Calculated properties

A surface Al atom (bonded to F and 3 N; 1.6 Å below the surface's top heavy atom; one of 6 alike) of AlN(10-10), with one F on each top Al and one H on each top N was studied in HSE06 ΔSCF on r²SCAN+rVV10 geometries (remark: its lab check passed, but had no case like this), where its aluminum 2p3/2 core-electron binding energy shift (ΔCEBE) from the same level in the substrate equals 0.30 eV.

Within r²SCAN ΔSCF on r²SCAN+rVV10 geometries, a surface Al atom (bonded to 4 O, and to C of the adsorbate; 1.4 Å below the adsorbate-free surface's top heavy atom) beside reacted C2H2 (turned into C2H3O (with OH from the slab, on Al)) on a-Al2O3 with OH coverage of 7.2 nm⁻² (adsorbed at a surface density of 0.90 × 10¹⁴ per cm²) (remark: one small patch, and a learned potential made the glass; the surface is metastable, as it has a lower form; other products may be lower) is found to have an aluminum 2p3/2 core-electron binding energy shift (ΔCEBE) from the same level in the substrate of -0.10 eV, an initial-state contribution to the substrate-referenced aluminum 2p3/2 binding-energy shift of -0.23 eV and a final-state contribution to the Al 2p3/2 core-level shift relative to the substrate peak of 0.13 eV.

Within RPBE ΔSCF on r²SCAN+rVV10 geometries, a surface Al atom (bonded to 6 Ni and 4 Al, and to B of the adsorbate; 0.1 Å above the adsorbate-free surface's top heavy atom) beside intact adsorbed BH3 on bare NiAl(110) (coverage 1.08 per nm²) (remark: its lab check passed, but had no case like this) is found to have an aluminum 2p3/2 core-electron binding energy shift (ΔCEBE) from the same level in the substrate of 0.19 eV.

Within RPBE ΔSCF on r²SCAN+rVV10 geometries, an Al atom (in CH3AlCl; bonded to C and Cl, and to 3 Ru of the surface) of reacted AlMeCl2 (split into CH3AlCl (on Ru) and Cl (on Ru)) on pristine Ru(0001) (adsorbed at a surface density of 0.99 × 10¹⁴ per cm²) (remark: not checked against measurements; other products may be lower) is found to have a core-level Al 2p3/2 binding-energy shift (relative to Al bonded to C and 2 Cl in gaseous AlMeCl2, after adding the adsorbate-free surface's work function) of -4.01 eV.

A surface Al atom (bonded to 6 Ru and 4 Al, and to Cl and Mo of the adsorbate; 0.2 Å below the adsorbate-free surface's top heavy atom) beside intact adsorbed MoO2Cl2 on bare RuAl(110) (coverage 1.00 per nm²) was studied in PBEsol ΔSCF on r²SCAN+rVV10 geometries (remark: its lab check passed, but had no case like this; partly dissociated, with a bond stretched by over 18%; at best metastable, as a reacted form is lower), where its aluminum 2p3/2 core-electron binding energy shift (ΔCEBE) from the same level in the substrate equals 0.57 eV.

An Al atom (in C4H10Al; bonded to 2 C, and to 2 O of the surface) of reacted AlEt3 (split into C4H10Al (on O) and C2H5 (on Ga)) on clean a-InGaZnO4 slab (adsorbed at a surface density of 0.86 × 10¹⁴ per cm²) was studied in PBEsol ΔSCF on r²SCAN+rVV10 geometries (remark: not checked against measurements; one small patch, and a learned potential made the glass; other products may be lower), where its Al 2p3/2 core-level shift relative to Al bonded to 3 C in gas-phase AlEt3 equals -0.82 eV.

Within HSE06 ΔSCF on r²SCAN+rVV10 geometries, an Al atom (in AlCl2; bonded to 2 Cl, and to 2 O of the surface) of reacted AlCl3 (split into AlCl2 (on O and Zr) and Cl (on Zr)) on bare (-111) surface of monoclinic ZrO2 (adsorbed at a surface density of 0.75 × 10¹⁴ per cm²) (remark: not checked against measurements; other products may be lower) is found to have a XPS chemical shift of Al 2p3/2 vs. Al bonded to 3 Cl in AlCl3(g) of -3.22 eV.

Within HSE06 ΔSCF on r²SCAN+rVV10 geometries, an Al atom (bonded to C and 2 Cl, and to O of the surface) of intact adsorbed AlMeCl2 on hydroxylated α-cristobalite SiO2(101) (single silanols, 4.9 OH/nm²) (adsorbed at a surface density of 0.61 × 10¹⁴ per cm²) (remark: not checked against measurements) is found to have a core-level Al 2p3/2 binding-energy shift (relative to Al bonded to C and 2 Cl in gaseous AlMeCl2) of -1.35 eV.

Within HSE06 ΔSCF on r²SCAN+rVV10 geometries, an Al atom (in AlCl2; bonded to 2 Cl, and to 2 F of the surface) of reacted AlCl3 (split into AlCl2F (with F from the slab, on F) and Cl (on Si)) on Si(100)-(2×1), with one F on each dimer atom (coverage 0.85 per nm²) (remark: not checked against measurements; other products may be lower) is found to have a XPS chemical shift of Al 2p3/2 vs. Al bonded to 3 Cl in AlCl3(g) of -1.19 eV.

An Al atom (bonded to 2 C and Cl, and to 3 Ir of the surface) of intact adsorbed AlMe2Cl on pristine Ir(111) (adsorbed at a surface density of 0.98 × 10¹⁴ per cm²) was studied in PBEsol ΔSCF on r²SCAN+rVV10 geometries (remark: not checked against measurements; partly dissociated, with a bond stretched by over 18%), where its ΔEB(Al 2p3/2) relative to Al bound to 2 C and Cl in gaseous Me2AlCl, after adding the work function Φ of the adsorbate-free surface equals -1.86 eV.

An Al atom (bonded to 4 Cl; one of 2 alike) of gaseous aluminium trichloride dimer (Al2Cl6) (molecule in isolation) was studied in PBEsol ΔSCF on r²SCAN+rVV10 geometries (remark: its lab check passed, but lacked some of these elements), where its XPS chemical shift of Al 2p3/2 vs. Al bonded to 3 Cl in AlCl3(g) equals -0.09 eV.

An Al atom (bonded to 3 O) of gaseous trimethoxoaluminium (Al(OMe)3) (molecule in isolation) was studied in HSE06 ΔSCF on r²SCAN+rVV10 geometries (remark: its lab check passed, but lacked some of these elements), where its XPS chemical shift of Al 2p3/2 vs. Al bonded to 3 Cl in AlCl3(g) equals -2.37 eV.